Formula & Space group & System & Theory & Result \\
\hline
alpha-NSe & - & - & r2SCAN+D3(BJ) & lowest Γ-point phonon frequency excluding acoustic modes (imaginary reported as negative) 37.23 cm-1 \\
MgBaOPo & P6$_3$mc, No. 186 & +1% biaxial strain parallel to (0001) & r2SCAN meta-GGA & lowest Γ-point phonon frequency excluding acoustic modes (imaginary reported as negative) 38.24 cm-1 \\
Ir2CuAl & Fm-3m & - & GGA-PBEsol & lowest Γ-point phonon frequency excluding acoustic modes (imaginary reported as negative) 135.7 cm-1 \\
Ti$_2$ZrHfS$_8$ & P3m1, No. 156 & uniaxial ε_[11-20] = -3%, ε$_⊥$ = 0 & r2SCAN+D3(BJ) & lowest Γ-point phonon frequency excluding acoustic modes (imaginary reported as negative) 21.67 cm-1 \\
PNO$_2$H$_6$ & C2/m, No. 12 & - & optB88-vdW & lowest Γ-point phonon frequency excluding acoustic modes (imaginary reported as negative) -726.0 cm-1 \\
Zn$_7$Hf & Fm-3m, No. 225 & - & HSE06 hybrid DFT & lowest Γ-point phonon frequency excluding acoustic modes (imaginary reported as negative) 34.30 cm-1 \\
In$_2$AsN & P4/mmm, No. 123 & 6 GPa & HSE06 hybrid DFT & lowest Γ-point phonon frequency excluding acoustic modes (imaginary reported as negative) -177.6 cm-1 \\
Al$_2$NbNi & P4/mmm, No. 123 & - & PET-OMat-S (machine-learned potential) & lowest Γ-point phonon frequency excluding acoustic modes (imaginary reported as negative) 116.9 cm-1 \\
AsTe$_3$ & Pmmm, No. 47 & fixed SbTe$_3$ cell & N12 & lowest Γ-point phonon frequency excluding acoustic modes (imaginary reported as negative) -92.95 cm-1 \\
Cd$_3$BeSe$_2$Te$_2$ & Cmm2, No. 35 & - & r2SCAN meta-GGA & lowest Γ-point phonon frequency excluding acoustic modes (imaginary reported as negative) 38.03 cm-1; average κ$_L$ at 300 K 4.201 W/m·K; Tr(κ$_L$)/3 at 300 K with zero isotopic mass variance 4.283 W/m·K \\
beta-zirconium monosilicide & Cmcm, No. 63 & - & AM05 & lowest Γ-point phonon frequency excluding acoustic modes (imaginary reported as negative) 165.4 cm-1 \\
Cd$_4$SSe$_2$Te & Pmm2, No. 25 & - & r2SCAN meta-GGA & lowest Γ-point phonon frequency excluding acoustic modes (imaginary reported as negative) 32.59 cm-1 \\